{"compound": "Cs2In2Br3F3", "space_group": "R3m", "method": "WC", "remark": "doubtful: it includes the strain energy of another functional's geometry", "formation energy per atom [eV atom⁻¹]": -1.98}
{"compound": "HfWSi4", "space_group": "Cmmm", "method": "DFT-PBE", "remark": "doubtful: it includes the strain energy of another functional's geometry", "formation energy per atom [eV atom⁻¹]": -0.29}